Computed values

LaAu2GaGe [P4/nmm, tetragonal] | r2SCAN | bare Drude plasma energy: 4.98 eV | minimum principal-axis bare plasma energy ħω_p,min: 4.55 eV | energy of the lowest-lying plasmon: 12.89 eV | solar-weighted absorptance of an optically thick sample: 42 % | visible light transmittance of a 10 nm film: 26 % | bandwidth of hyperbolic dispersion: 0.00 eV
Pd2Ge3 [Pnma, orthorhombic] | r2SCAN | reflectance at 450 nm: 58 % | reflectance at 550 nm: 59 % | reflectance at 633 nm: 59 % | reflectance at 650 nm: 58 %
Sm2SeCl4 [C2/c] | HSE06 (remark: 4f levels left out) | calculated VBM–CBM gap: 4.11 eV
Ag2GeF6 [P21/c] | r2SCAN | shear modulus μ: 4.2 GPa | Young's modulus E: 11.1 GPa | Poisson's ratio: 0.32 | density: 5.22 g/cm3 | modulus of hydrostatic compression: 8.0 GPa | elastic anisotropy (universal index): 2.9
NbSeCl3 [P2/c, monoclinic] | r²SCAN+rVV10 | C11: 29.7 GPa | C12: 4.3 GPa | C13: 8.1 GPa | C22: 33.8 GPa | C23: 7.8 GPa | C33: 72.7 GPa
YPt2ZnGa2 [P-3m1, trigonal] | r2SCAN | calculated electronic band gap E_g with SOC included: 0.00 eV
TaFeAs [F-43m, cubic] | r2SCAN | bandgap (r2SCAN, SOC not included): 1.16 eV
CeCoSb2 [P4/nmm, tetragonal] | r2SCAN | ε_1 at 633 nm: -4.0 | dielectric loss factor ε″ at 633 nm wavelength: 15
La3Ir3O11 [Pn-3, cubic] | r2SCAN | ⟨q_Bader⟩(La): 2.17 e | ⟨q_Bader⟩(Ir): 1.84 e | ⟨q_Bader⟩(O): -1.09 e
NaBaAs2 [Pnma, orthorhombic] | r²SCAN+rVV10 | Ba 5p orbital occupancy per atom: 6.0 | Ba 5p-band center vs. E_F (occupied states): -13.99 eV | As 4s orbital occupancy per atom: 1.8 | As 4s-band center vs. E_F (occupied states): -10.63 eV | As 4p orbital occupancy per atom: 4.1 | As 4p-band center vs. E_F (occupied states): -2.72 eV
YMnAl [Pnma] | r2SCAN | Y 4d orbital occupancy per atom: 2.1 | Y 4d-band center vs. E_F (occupied states): -1.80 eV | Mn 3d orbital occupancy per atom: 5.5 | Mn 3d-band center vs. E_F (occupied states): -3.32 eV | Al 3p orbital occupancy per atom: 2.8 | Al 3p-band center vs. E_F (occupied states): -1.89 eV
ZrTaFe [Imma] | r2SCAN | mean Zr Bader volume: 15.3 Å^3 | mean Ta Bader volume: 19.9 Å^3 | mean Fe Bader volume: 16.9 Å^3
Cs2LiSnBr5 [Cmc21, orthorhombic] | r²SCAN+rVV10 | energy above the ground-state hull: 23 meV per atom | cohesive energy per atom: 3.14 eV per atom | density: 4.04 g/cm3 | formation energy per atom including spin-orbit coupling: -1.569 eV per atom
Rh3InSnS2 [R-3m, rhombohedral] | r2SCAN | mean Rh Bader volume: 16.5 Å^3 | mean In Bader volume: 17.7 Å^3 | mean Sn Bader volume: 18.6 Å^3 | mean S Bader volume: 19.3 Å^3
V2PdPt [P4/mmm] | r2SCAN | shear modulus μ: 97.9 GPa | Young's modulus E: 250 GPa | Poisson's ratio: 0.28 | density: 11.8 g/cm3 | modulus of hydrostatic compression: 187 GPa | elastic anisotropy (universal index): 1.6
Ag2Ga3 [C2/c, monoclinic] | r2SCAN | bare Drude plasma energy: 5.59 eV | minimum principal-axis bare plasma energy ħω_p,min: 5.25 eV | energy of the lowest-lying plasmon: 11.67 eV | LSPR quality factor −ε′/ε″ (λ = 633 nm): 0.87 | solar-weighted absorptance of an optically thick sample: 24 % | visible light transmittance of a 10 nm film: 16 %
Rb2Hg2Te2S [C2/m] | r²SCAN+rVV10 | V_zz at the S nucleus: 19.3 ×10²¹ V/m² | EFG asymmetry (S): 0.06 | magnitude of the S quadrupole coupling constant: 32.3 MHz | highest pure quadrupole resonance frequency of sulfur: 16.2 MHz
TaRhPt2 [I4/mmm, tetragonal] | r2SCAN | V_zz at the Ta nucleus: -7.71 ×10²¹ V/m² | EFG asymmetry (Ta): 0.00 | magnitude of the Ta quadrupole coupling constant: 591 MHz | highest pure quadrupole resonance frequency of tantalum: 127 MHz | V_zz at the Rh nucleus: -11.1 ×10²¹ V/m² | EFG asymmetry (Rh): 0.00
K2Hg(BrO3)2(NO3)2 [Pnnm, orthorhombic] | r²SCAN with spin–orbit coupling | valence-band spin splitting Δ_v: 0.00 meV | VB spin-splitting coefficient α: 0.00 eV Å | spin splitting of the conduction band: 0.00 meV | conduction-band spin-splitting coefficient α: 0.00 eV Å
palmierite-type strontium orthovanadate | r2SCAN | hole eff. mass (ab plane): 2.9 mₑ | hole effective mass along c: 3.0 mₑ
Rb2CoI4 [P21/m, monoclinic] | r²SCAN+U+rVV10 | B_0: 12 GPa
Ca3YPd8 [R3m, rhombohedral] | r2SCAN | ⟨q_Bader⟩(Ca): 1.36 e | ⟨q_Bader⟩(Y): 1.73 e | ⟨q_Bader⟩(Pd): -0.73 e
ZrIrPdCu [Pmmm, orthorhombic] | r2SCAN | B_0: 200 GPa
BaVSe3 [Cmc21, orthorhombic] | r²SCAN+rVV10 | mean Ba Bader volume: 26.9 Å^3 | mean V Bader volume: 9.9 Å^3 | mean Se Bader volume: 29.4 Å^3
TiRh2 [Pnma, orthorhombic] | r2SCAN | nearest-neighbour Ti–Rh distance: 2.55 Å
Ba2Pt3RuO12 [R-3m] | r2SCAN | heat of formation: -1.25 eV per atom
In5Ga2Bi2 [Cmce, orthorhombic] | r²SCAN+rVV10 | In 5s orbital occupancy per atom: 1.3 | In 5s-band center vs. E_F (occupied states): -4.54 eV | In 5p orbital occupancy per atom: 1.6 | Ga 4s orbital occupancy per atom: 1.2 | Ga 4s-band center vs. E_F (occupied states): -5.87 eV | Ga 4p orbital occupancy per atom: 2.1
DyPtBi [F-43m] | r2SCAN | Dy 5d orbital occupancy per atom: 2.1 | Dy 5d-band center vs. E_F (occupied states): -3.01 eV | Pt 5d orbital occupancy per atom: 9.0 | Pt 5d-band center vs. E_F (occupied states): -3.80 eV | Bi 6s orbital occupancy per atom: 1.7 | Bi 6s-band center vs. E_F (occupied states): -11.79 eV
Ti2Rh5Ge [Pbam, orthorhombic] | r2SCAN | magnitude of the Ge quadrupole coupling constant: 28.7 MHz | highest pure quadrupole resonance frequency of germanium: 4.71 MHz
AgAsSe2 [P4mm, tetragonal] | r2SCAN | ⟨q_Bader⟩(Ag): 0.39 e | ⟨q_Bader⟩(As): 0.51 e | ⟨q_Bader⟩(Se): -0.45 e
K3LuF6 [C2/m, monoclinic] | HSE06 | calculated direct gap E_g^dir: 8.25 eV | calculated electronic band gap E_g with SOC included: 8.05 eV | calculated direct band gap with SOC: 8.05 eV
Rb2Y4Cu4S9 [C2/m] | r2SCAN | calculated VBM–CBM gap: 1.10 eV